Compound & Space group & Theory & Zr–P nearest-neighbor distance [angstrom] & Zr–Bi nearest-neighbor distance [angstrom] \\
\hline
BiZr$_{2}$P & No. 194 & DFT (r2SCAN) & 2.61 & 3.03 \\